{"compound": "monoclinic Cu2GeS3", "method": "r²SCANh", "net spin moment [μB/atom]": 0.00}
{"compound": "Co3PdTe8 (cobalt palladium telluride)", "space_group": "C2/m, no. 12", "method": "r²SCAN+rVV10", "formation energy [eV atom⁻¹]": -0.21}
{"compound": "MnNi2 intermetallic", "space_group": "Cmmm, no. 65", "method": "r2SCAN", "shear modulus of elasticity [GPa]": 86, "tensile modulus [GPa]": 222}
{"compound": "BaYAgSe3 (barium yttrium silver selenide)", "space_group": "Cmcm, no. 63", "method": "r²SCAN+rVV10", "net spin moment [μB/atom]": 0.00}
{"compound": "HfTi5N5 (hafnium titanium nitride)", "space_group": "C2/m, no. 12", "method": "r2SCAN", "bulk modulus B_0 [GPa]": 248}
{"compound": "TcOs3 intermetallic", "space_group": "P6_3/mmc, no. 194", "method": "r2SCAN", "mass density [g/cm3]": 19.78, "signed distance to the hull of all other phases (positive above) [meV/atom]": -14, "E_coh per atom [eV atom⁻¹]": 7.67, "electronic density of states at the Fermi level N(E_F) [per eV per atom]": 0.64}
{"compound": "SrCaYRuO6", "space_group": "Pc", "method": "r2SCAN", "net spin moment [μB/atom]": 0.00}
{"compound": "YBi(BO3)2", "space_group": "R-3, no. 148", "method": "HSE06", "computed lowest direct bandgap [eV]": 5.27, "computed band gap including spin-orbit coupling [eV]": 4.32}
{"compound": "Fe3GaSi2 (iron gallium silicide)", "space_group": "P2_12_12_1, no. 19", "method": "r2SCAN", "largest atomic magnetic moment [μ_B]": 1.81, "J_s [T]": 0.74, "magnitude of the spin polarisation P at the Fermi energy [%]": 59, "magnetic energy difference ΔE = E_other − E_FM (lowest-energy other order) [meV per magnetic atom]": 36}
{"compound": "TlYSe2 (thallium yttrium selenide)", "space_group": "R-3m, no. 166", "method": "r²SCAN+rVV10", "mass density [g/cm3]": 6.56, "signed distance to the hull of all other phases (positive above) [meV/atom]": -57, "E_coh per atom [eV atom⁻¹]": 4.63, "lab value": "TlYSe2 (monoclinic): density = 6.34 g/cm³ (X-ray)"}
{"compound": "ScZr3N4 (scandium zirconium nitride)", "space_group": "Pm-3m, no. 221", "method": "r²SCAN, Reuss's bound at 300 K", "r2SCAN Reuss-averaged bulk modulus at 300 K [GPa]": 243.6}
{"compound": "Fe2Co5 intermetallic", "space_group": "C2/m, no. 12", "system": "(20-3) slab", "method": "r2SCAN", "work function φ [eV]": 4.85}